At the DFT-PBEsol level, a (110) film of MgSc2Ir (about 9 Å thick (on the ordered crystal's own axes)) shows a lattice constant a of 4.390 Å, a lattice constant b of 8.279 Å, a mean distance to the nearest neighbour of 2.746 Å and a height between the outermost atoms of 6.974 Å.